{"compound": "Na2SrSiO4", "space_group": "I-42m", "method": "PBEsol", "me* [m₀]": 0.42}
{"compound": "Br6CdCs2Sn", "space_group": "Fm-3m", "method": "PBEsol", "me* [m₀]": 0.24}
{"compound": "Bi2OSe2", "space_group": "C2/m", "method": "PBEsol", "me* [m₀]": 0.19}
{"compound": "Mg5Se6Zn", "space_group": "Cm", "method": "r2SCAN", "me* [m₀]": 0.21}
{"compound": "LuAlTa2O8", "space_group": "Imm2", "method": "MS1", "me* [m₀]": 0.94}
{"compound": "La2Se4Sn", "space_group": "C2/m", "method": "PBEsol", "me* [m₀]": 0.50}
{"compound": "ordered In0.4Ga0.4Al0.2P", "space_group": "R3m", "method": "r2SCAN", "me* [m₀]": 0.13}
{"compound": "ordered Mg0.5Zn0.5ThN2", "space_group": "Pmm2", "method": "TASK", "me* [m₀]": 0.34}
{"compound": "NaAlSe2", "space_group": "I-42d", "method": "TASK", "me* [m₀]": 0.32}
{"compound": "Cs3F6Rh", "space_group": "R-3", "method": "TASK", "remark": "doubtful", "me* [m₀]": 2.85}
{"compound": "Sb2OSeS", "space_group": "P1", "method": "MS1", "me* [m₀]": 0.32}
{"compound": "ordered Ga0.4Al0.6P0.6As0.4", "space_group": "R3m", "method": "optB88-vdW", "me* [m₀]": 0.37}
{"compound": "Hg2Mg4SeTe5", "space_group": "P3m1", "method": "r2SCAN", "remark": "doubtful: the gap is so narrow that the bands may be inverted", "me* [m₀]": 0.11}
{"compound": "CaF6Pb", "space_group": "R-3", "method": "r2SCAN+D3(BJ)", "me* [m₀]": 1.05}
{"compound": "K2P2SO5", "space_group": "Imm2", "method": "PBEsol", "me* [m₀]": 0.63}
{"compound": "BiCl6K2Li", "space_group": "R3", "method": "PBEsol", "remark": "doubtful", "me* [m₀]": 0.98}
{"compound": "GePtS2Se2", "space_group": "Imm2", "method": "HSE06", "me* [m₀]": 0.37}
{"compound": "Rb2Na2TiSe4", "space_group": "C222", "method": "PBEsol", "remark": "doubtful", "me* [m₀]": 1.74}
{"compound": "AgBr6Cs2Lu", "space_group": "Fm-3m", "method": "PBEsol", "me* [m₀]": 0.25}
{"compound": "HfN2Zn", "space_group": "I-42d", "method": "LDA", "me* [m₀]": 0.60}
{"compound": "LaLuO6Y2", "space_group": "P3m1", "method": "r2SCAN", "remark": "doubtful", "me* [m₀]": 1.74}
{"compound": "ordered NaInS1.5Te0.5", "space_group": "C2", "method": "PBEsol", "me* [m₀]": 0.24}
{"compound": "ordered Mg0.5Cd0.25Zn0.25S", "space_group": "P-4m2", "method": "HSE06", "me* [m₀]": 0.23}
{"compound": "ordered Cs0.5Rb0.5NaS", "space_group": "P4mm", "method": "SOGGA11", "me* [m₀]": 0.37}
{"compound": "Al2Se4Sr", "space_group": "P4/nbm", "method": "PBEsol", "me* [m₀]": 0.39}
{"compound": "Au2O5Sc2Se2Sr3", "space_group": "I4/mmm", "method": "PBEsol", "me* [m₀]": 0.28}
{"compound": "Br6CdTh", "space_group": "C2/m", "method": "r2SCAN+D3(BJ)", "me* [m₀]": 0.62}
{"compound": "ordered K1.5Na0.5ZnSe2", "space_group": "Cm", "method": "r2SCAN", "me* [m₀]": 0.25}
{"compound": "SrAl2C2", "space_group": "P-3m1", "method": "r2SCAN", "me* [m₀]": 0.36}
{"compound": "ordered Zn1.5Cd0.5AlPN4", "space_group": "P1", "method": "SG4", "me* [m₀]": 0.32}
{"compound": "FrLuTe2", "space_group": "P63/mmc", "method": "r2SCAN", "me* [m₀]": 0.44}
{"compound": "ordered SbSeBr0.25Cl0.75", "space_group": "Cm", "method": "r2SCAN+D3(BJ)-ATM", "me* [m₀]": 0.31}